DFT results

According to ωB97M-V/SMD//B3LYP-D4, the intermediate that forms as H3PO4 cleaves the Sc–N bond of an aqueous Sc(OH)2(H2O)-NHSc(OH)2(H2O) cluster representing ScN (3 further explicit waters, etchant at 1 mol/L, a path on which the metal first binds the new group; at this point: with the bond whole and a new group other than water on the metal) has a Wiberg bond index of the Sc–N bond to the leaving group of 0.48, an IAO net charge q(Sc) of the central atom of 1.36 e and an IAO charge on the leaving N of -1.01 e.